First-principles data

At the rev-vdW-DF2 level, the (100) surface plane of Ag2CaGeS4 [No. 23] (film 13.5 angstroms in thickness) shows an electron affinity (EA) of 4.9 eV.

According to WC, the (11-20) surface plane of AlCoLa2O6 [No. 148] (film 10.7 angstroms in thickness) has an electron affinity (EA) of 4.5 eV.

According to DFT-LDA, the (100) surface plane of ZnMg2S2Se [No. 36] (film 11.9 angstroms in thickness) has an electron affinity (EA) of 3.6 eV.

At the r2SCAN+SOC level, the (010) surface plane of BiCuBaSe3 [No. 11] (film 6.2 angstroms in thickness) shows an electron affinity (EA) of 3.7 eV.

Experiment gives ZnO (P63mc) an electron affinity of 4.45 eV. According to r2SCAN meta-GGA, the (100) surface plane of ZnO (zinc(II) oxide) [No. 61] (film 8.2 angstroms in thickness) has an electron affinity (EA) of 4.0 eV.

At the HISS level, a free-standing 2D crystal of TlCaTeI [No. 160] (2-layer slab) (remark: doubtful) shows an electron affinity (EA) of 5.4 eV.

At the DFT (PBEsol) level, the (010) surface plane of Cs2SiH2F4 [No. 12] (film 11.8 angstroms in thickness) shows an electron affinity (EA) of 1.5 eV.

According to r2SCAN meta-GGA, Ti substituting for Cr in a sheet of CrI3 (1 in 8) has an electron affinity (EA) of 4.7 eV.